crystalline SiGe (F-43m) containing 6.25 Al_Si impurities per hundred Si sites (1.5×10²¹ cm⁻³), long-range-ordered alloy, regularly spaced neutral dopants, constrained to the pristine r2SCAN cell, no SO coupling
functional: r2SCAN
remark: the same calculation in HSE06 missed its lab check
calculated band-gap change ΔE_g for jellium hole doping of the pure host to the same carrier concentration: 0.032 eV
optical mass m_opt with the acceptors replaced by host atoms and jellium at the same hole count: 0.349 m_0
unscreened plasmon energy of the undoped host at matched hole density in a homogeneous neutralizing background: 2.41 eV

Si₃N₄(0001) (β phase, NH₂ coverage: 6.0 nm⁻², NH coverage: 6.0 nm⁻²), recoil ejection of NH from the surface, individual trajectory after a 11.26 eV surface-normal kick toward the vacuum on NH as a whole, linked to the slab by 2 N–Si bonds, its N located 2.35 Å below the uppermost atom, 1.50 nm² cell at 0 K
functional: r2SCAN molecular dynamics
force pulling the NH fragment back toward the surface at 71.56 fs: 0.36 eV/Å
force pulling the NH fragment back toward the surface at 98.56 fs: -0.12 eV/Å
force pulling the NH fragment back toward the surface at 124.04 fs: 0.02 eV/Å

isolated neutral Be–Bi atom pair, lowest state found, impact parameter b = 0, vs. E_cm
functional: scalar-relativistic ωB97M-V
remark: not checked against measurements; lacks spin-orbit coupling, which matters here
internuclear separation at closest approach for E = 1 eV: 1.839 Å
internuclear separation at closest approach for E = 3 eV: 1.683 Å
internuclear separation at closest approach for E = 10 eV: 1.435 Å
internuclear separation at closest approach for E = 30 eV: 1.149 Å
internuclear separation at closest approach for E = 100 eV: 0.857 Å

near-interfacial V_O defect with one N atom added, a-Al₂O₃ on a-InGaZn₄O₇, 1.0 angstroms inside the InGaZn₄O₇ (amorphous) from interface 1
functional: HSE06
remark: one site in one model; this method missed its lab check
14N isotropic hyperfine interaction at the main spin-bearing atom, charge state +3: 23.6 MHz

gas-phase reaction CH3CHO → CH3CO + H
functional: optB88-vdW//PBE0-D3(BJ)
remark: not checked against measurements
ΔH_rxn at 298 K: 363.4 kJ/mol

interstitial O in non-crystalline InGaZnO₄, relative to (1/2)O₂ with E_F at the CB minimum, site whose relaxed q = 0 state is a peroxy group, bonds in Å: first O to Ga 1.91 and In 2.13, second O to In 2.19 and 2.33
functional: r2SCAN
remark: a learned potential made the glass; not checked against measurements, and a related check on crystals missed; one site in one model
energy of formation for charge state 0: 0.79 eV

monoclinic ZrO2 [P21/c], Fe on Zr's site, charge 0, spin 2, about C1 symmetry, nucleus: O with 1 Fe at 2.02 Å and 3 Zr at 2.19 to 2.54 Å, 2.02 Å from the atom with the most spin
functional: DD-PBE0 on HSE06 geometries
remark: the ground state is unsure
¹⁷O A_iso: -4.73 MHz
¹⁷O dipolar hyperfine coupling T (A∥ = a_iso + 2T): 1.71 MHz
¹⁷O C_Q: -4.24 MHz
site spin magnetisation (Voronoi-cell integration): 0.017 electrons

wurtzite AlN with 16.7% Zn and 16.7% Si on the cation sublattice, (0001) monodomain film, in-plane biaxial strain 0%, a single quasi-random Al₃₂Zn₈Si₈N₄₈ configuration
functional: PBEsol
remark: the same calculation in r2SCAN+rVV10 missed its lab check
effective thin-film piezoelectric coefficient d33,f (substrate-clamped, along the surface normal): 3.49 pm/V